DFT results

Task: estimate the AM05 result for cubic Ir2Si [Fm-3m].
Answer: shear sound speed (polycrystalline) 2.199 km/s and elastic-constant Debye temperature T_D 302.6 K

Q: What does PET-OMAD-S (machine-learned potential) give for rhombohedral Mg2SnSiO6 [R3]?
A: The shear sound speed (polycrystalline) is 4.469 km/s and the elastic-constant Debye temperature T_D is 685.7 K.